Au2AgSn (R3m) (constrained to the Au2CuSn lattice) was studied in rev-vdW-DF2, where its density of states within about 0.2 eV of the Fermi energy equals 0.295 states/eV per atom and its Fermi-surface average of vF equals 10.89 10⁵ m/s.
NbNi7 (P-6m2) was studied in AM05, where its density of states within about 0.2 eV of the Fermi energy equals 1.393 states/eV per atom.
Ga5Al3Te3Se5 (P3m1) was studied in DFT (LDA), where its electron effective mass m* equals 0.39 m0.
Within DFT-r2SCAN, CoSe2 (C2/m) (pressurized to 3 GPa) is found to have a density of states within about 0.2 eV of the Fermi energy of 0.286 states/eV per atom.
ZrW2MoSi4 (C2/m) was studied in DFT-PBEsol, where its atomic volume equals 15.4 A^3/atom.
Within PET-OMat-S (machine-learned potential), CdScAu (P-62m) is found to have a bulk modulus of 88 GPa.
Ge2Sb2Se5 (P-3m1) (-1% strain applied along the [1-100] axis) was studied in rev-vdW-DF2, where its average transverse strain equals 0.336 %.
Within DFT-HSE06, Sn2BO3Br (P321) is found to have a formation energy per atom of -1.64 eV per atom.
Within DFT-r2SCAN, Ni2GeO4 (Fd-3m) (+1.5% strain applied along the [110] axis) is found to have a net magnetic moment μ of 0.57 μ_B/atom.
Within rMS-RPBEl, Ti2Ag3 (I4/mmm) (pressurized to 15 GPa) is found to have a calculated bandgap of 0.00 eV.
V2Nb2Ge3 (R-3m) (constrained to the Ti2Nb2Ge3 lattice) was studied in DFT-PBEsol, where its calculated bandgap equals 0.00 eV.
Within DFT-PBEsol, V2WSi6 (C222) (-1% strain applied along the [001] axis) is found to have a density of states within about 0.2 eV of the Fermi energy of 0.438 states/eV per atom, a strain energy of 1.531 meV/atom and a uniaxial stress σ (positive in tension) of -4.337 GPa.
Co4PdCu (P-6) (ε = +1.6% along [11-20], all other strain components zero) was studied in DFT-HSE06 (remark: doubtful: the cells may be in different spin or electronic states, so their differences needn't come from the stated change), where its net magnetic moment μ equals 1.40 μ_B/atom.
Within AM05, Ir3Ni (P4/mmm) is found to have a density of states within about 0.2 eV of the Fermi energy of 1.160 states/eV per atom and a Fermi-surface average of vF of 3.967 10⁵ m/s.
Within DFT-PBEsol, ordered Cs0.5Rb0.5O (Aem2) (C2 chemical order, 50% hetero-pairs) is found to have an atomic volume of 23.5 A^3/atom.
Y2SiSe (R-3m) was studied in optB86b-vdW, where its density of states within about 0.2 eV of the Fermi energy equals 0.227 states/eV per atom and its Fermi-surface average of vF equals 4.644 10⁵ m/s.